Calculated properties

Compound & Space group & Case & Theory & Remark & Result \\
\hline
aqueous H2S & - & singlet; ligand, in any protonation state: sulfide & B3LYP-D4/C-PCM with no outer waters & - & S-H bond length of the most positive H 1.349 Å; zero-point energy 38.9 kJ/mol \\
initially bare rutile TiO2(110), after adsorbing 7.8 HCl per nm² & - & reaction HCl(g) → HCl(surface, split or whole), 1.15 nm² cell & r2SCAN+rVV10 & not checked against measurements; a rebuilt layer, which a real surface needn't reach; sensitive to the slab's thickness & mean reaction energy (from zero up to this coverage) -0.91 eV; mean reaction energy (from 5.2 per nm² up to this coverage) -0.32 eV \\
gas-phase dissociative ionization e⁻ + MoCl(OEt) → MoCl⁺ + OEt + 2 e⁻ & - & - & CCSD(T)//ωB97X-D3(BJ) & not checked against measurements; a structure keeps a stray imaginary mode & thermochemical threshold energy at 0 K 11.83 eV \\
the gas-phase reaction Zn(OtBu)2 + NH3 → Zn(NH2)(OtBu) + tBuOH & - & - & ωB97M-V//PBE0-D3(BJ) & not checked against measurements; the saddle lies below the separated products; the reactants first form a complex; the barrier from the reactants' complex may be much higher & activation enthalpy at 298 K (one step, from separated reactants) -4.4 kJ/mol; Gibbs energy of activation at 298 K and 1 bar (one step, from separated reactants) 43 kJ/mol; Gibbs energy of activation at 500 K and 1 bar (one step, from separated reactants) 76 kJ/mol; Gibbs energy of activation at 700 K and 1 bar (one step, from separated reactants) 108 kJ/mol \\
gas-phase ion-pair formation e⁻ + PH2(OMe) → PH2⁻ + OCH3⁺ (rearranged) + e⁻ & - & - & B2GP-PLYP-D3(BJ)//ωB97X-D3(BJ) & not checked against measurements & thermochemical threshold energy at 0 K 9.39 eV \\
fourth transition state in the aqueous cleavage of the Ti-O bond of Ti(OH)3-OTi(OH)3 (a cluster model of TiO2) by HF2⁻ & - & 3 further explicit waters, etchant at 1 mol/L, a path on which the metal first binds the new group; at this point: Ti-O breaks & ωB97M-V/SMD//B3LYP-D4 & - & Ti-O Wiberg bond order (bond to the leaving group) 0.04; intrinsic atomic orbital charge on the central Ti 1.56 e; intrinsic atomic orbital charge on the leaving O -0.84 e \\
4H-CSi & - & palladium interstitial & r2SCAN with HSE06 band edges & a lower state may be missing; such peaks were too low in GaN & emission peak if radiative (electron capture at charge +1) 1.61 eV \\
vacuum-separated Hf0.5Zr0.5O2 (-111) slab containing 8 cation layers and constructed from the monoclinic structure (space group P21/c) & - & Hf and Zr in alternate planes, in-plane lattice relaxed, with areas as cut, bare & one-shot HSE06 on r2SCAN+rVV10 orbitals and geometries & not checked against measurements; the k-mesh can miss a band edge & electron affinity (from the bulk band edge, face with the higher vacuum level) 2.53 eV; electron affinity (from the bulk band edge, face with the lower vacuum level) 2.48 eV \\
bcc Mo Σ9(114)[1-10] STGB (interstitial H at the boundary) & - & one H atom per 0.21 nm² of boundary, pulled along its normal at 0 K with the lateral lattice held, 36-site bicrystal 4.5 Å across at its narrowest with boundaries 14 Å apart & DFT (PBEsol) & not checked against measurements; usually a few % past an instability & ideal tensile strength (the highest normal stress) 30.2 GPa \\
InGaZnO4 in a low-density amorphous state at 5.53 g/cm³ & - & Ga atom (neighbours O at 1.80, 1.82 and 1.84 Å; H at 1.63 Å; nearest metal Zn at 2.93 Å; 1.58 Å from the defect) at an O vacancy holding one H (charge -1; as H on metal; the missing O was bonded to 1 In and 2 Ga; nearest metals Ga at 1.6 Å, In at 2.1 Å, Ga at 2.5 Å, Zn at 3.4 Å and In at 3.5 Å) & HSE06 ΔSCF on r2SCAN geometries & not checked against measurements; a learned potential made the glass; metals trap two of the electrons, and in HSE06 such forms are almost never as stable as charge +1; includes a lasting rearrangement of the glass; without the cell's charged background, about 0.2 eV higher per unit of positive charge & core-level Ga 2p binding-energy shift (relative to its element's mean in the defect-free film) -0.44 eV \\
unimolecular decomposition of CF3I(g) to CF2I(g) and F(g) & - & - & PBE0-D3(BJ)//ωB97X-D3(BJ) & not checked against measurements & bond dissociation energy at 0 K 4.98 eV \\
antimony-doped 4H-SiC (P6_3mc) containing 1.0×10²¹ cm⁻³ of substitutional Sb_C (2.08% of that sublattice) & - & periodic array of neutral dopants, site beside 4 Si (hexagonal), at the undoped r2SCAN lattice, site symmetry 3m & r2SCAN meta-GGA & not checked against measurements; another form is close in energy, and other methods may prefer it & lattice strain along c if the cell were freed 0.790 %; lattice strain perpendicular to c if the cell were freed 0.762 %; linear lattice strain per dopant density 7.65 Å³; calculated change in the band gap from the dopants' lattice strain alone 0.000 eV \\
gas-phase dissociative electron attachment e⁻ + InMe(nPr) → InMe⁻ + nPr & - & - & PBE0-D3(BJ)//ωB97X-D3(BJ) & not checked against measurements & thermochemical threshold energy at 0 K 0.70 eV \\
Mo-doped SnO2 (P42/mnm, 6.25% of Sn sites substituted, 1.7×10²¹ cm⁻³) & - & periodic array of neutral dopants, at the undoped r2SCAN lattice, no spin-orbit coupling & TASK on r2SCAN geometries & not checked against measurements & calculated mean energy of the lowest majority-spin impurity band in the gap (above the valence band edge) 1.57 eV; calculated bottom of the lowest majority-spin impurity band in the gap (above the valence band edge) 1.50 eV; calculated top of the lowest majority-spin impurity band in the gap (above the valence band edge) 1.63 eV; filling of the lowest majority-spin impurity band in the gap 100 %; share on Mo of the lowest majority-spin impurity band in the gap 77 %; share on Mo's neighbors of the lowest majority-spin impurity band in the gap 8 % \\
uncharged aqueous species [MoF(OH)3(H2O)2] & - & distorted octahedral, triplet & ωB97M-V/SMD//B3LYP-D4 with no outer waters & - & HOMO energy -8.380 eV; LUMO energy (may be a diffuse state) 0.506 eV; continuum solvation energy -191.6 kJ/mol; dipole moment 14.96 D \\
neutral P atom interacting with a neutral Pt atom in vacuum & - & lowest electronic state found, relative to the separate atoms & scalar-relativistic LDA & not checked against measurements & interaction energy (0.25 Å apart) 10794.9 eV; interaction energy (0.3 Å apart) 6898.0 eV; interaction energy (0.35 Å apart) 4630.6 eV; interaction energy (0.4 Å apart) 3215.0 eV; interaction energy (0.45 Å apart) 2277.0 eV; interaction energy (0.5 Å apart) 1642.3 eV \\
the reaction CHCHC* → CHC* + CH* on Al-terminated γ-TiAl(110) & - & - & r2SCAN+rVV10//rev-vdW-DF2 & the same calculation in rev-vdW-DF2 missed its lab check; the slab's lower magnetic state isn't used & activation barrier from the adsorbed reactant 0.45 eV \\
substitutional Ni impurity at a lattice site 4.1 Å beneath the (111) surface of Cu & - & - & RPBE on rescaled rev-vdW-DF2 geometries & the same calculation in rev-vdW-DF2 missed its lab check on pure metals & substitution energy (Ni taken from ferromagnetic solid Ni, Cu returned to solid Cu) -0.04 eV \\
HfO2 (polar orthorhombic, No. 29) doped with Lu and Ta on 12.5% and 12.5% of the cation sites respectively & - & stress-free, one quasi-random Hf24Lu4Ta4O64 cell, single domain, axis 1 the long one and 3 along the polarization as counted from fluorite & r2SCAN+rVV10 & not checked against measurements & piezoelectric constant e33 -1.42 C/m²; piezoelectric constant e31 -1.75 C/m²; piezoelectric constant e32 -1.46 C/m²; piezoelectric constant e15 -0.26 C/m²; piezoelectric constant e24 0.68 C/m² \\
α-quartz SiO2(0001) with a surface F density of 9.7 nm⁻² & - & etch step (*O)2SiF2 + CHF3(g) → (*O)SiF3 + *OCHF2 (CHF3 breaking the Si-O back bond), 1.44 nm² cell & r2SCAN+rVV10 & charges from the smooth valence density & total Bader charge of the atoms that came from the gas (at the transition state) -0.07 e; total Bader charge of the atoms that came from the gas (with the products adsorbed) -0.24 e \\
Σ13 (0001) twist grain boundary in hcp Ru & - & - & r2SCAN + Landauer transport & this method missed its lab check & specific resistance 0.611 fΩ m²; mean electron reflection probability 50.8 %; Landauer conductance per area 0.8306 ×10¹⁵ S/m² \\
As2W & C2/m, No. 12 & r2SCAN structure, axes b < c < a & r2SCAN + Boltzmann transport with a constant relaxation time & this method missed its lab check on Hall coefficients for a constant mean free path; a component's sign depends on the scattering that is assumed; so anisotropic that a polycrystal's value can lie far from the mean & ordinary weak-field Hall coefficient at 295 K (negative if electron-like) (averaged over directions) -1.41 ×10⁻¹⁰ m³/C \\
HfO2/GaAs(110) & - & Hf atom (bonded to 5 O at 1.97 to 2.24 Å and 1 As at 2.91 Å; 1.9 Å into the amorphous HfO2 from the interface) in a stack & PBEsol ΔSCF on HSE06 geometries & atoms' shifts narrowly missed their lab check; one small model of the interface; the frozen core made Hf's shifts 21% too large in test molecules & core-level Hf 4f binding-energy shift (relative to the mean line inside the amorphous HfO2) -0.16 eV; initial-state part of the Hf 4f shift (relative to the mean line inside the amorphous HfO2) 0.17 eV; final-state (screening) part of the Hf 4f shift (relative to the mean line inside the amorphous HfO2) -0.33 eV \\
gaseous MoF4(OH) & - & name: tetrafluoro(hydroxo)molybdenum & binary-encounter-Bethe (BEB) theory on Hartree-Fock orbitals with an ωB97M-V threshold & not checked against measurements; Hartree-Fock's electronic state may differ from DFT's & electron-impact ionization rate coefficient (Maxwellian electrons, kT = 2 eV) 3.4e-17 m³/s; electron-impact ionization rate coefficient (Maxwellian electrons, kT = 3 eV) 3.7e-16 m³/s; electron-impact ionization rate coefficient (Maxwellian electrons, kT = 5 eV) 3.9e-15 m³/s; electron-impact ionization rate coefficient (Maxwellian electrons, kT = 10 eV) 3.2e-14 m³/s \\